{"formula": "cubic Y2O3", "sg": "Ia-3", "case": "pair made of an Al-on-Y substitution and a N-on-O substitution, charge +2, spin 1/2, on the Y site with 6 O at a mean 2.28 Å, about C1 symmetry, nucleus: Y with 6 O at 2.19 to 2.54 Å, 3.47 Å from the atom with the most spin", "xc": "PBEsol on HSE06 geometries", "remark": "the isotropic part lacks core polarization", "⁸⁹Y isotropic hyperfine coupling constant [MHz]": -5.73, "A_dip(⁸⁹Y) (A∥ = A_iso + 2A_dip) [MHz]": -0.95}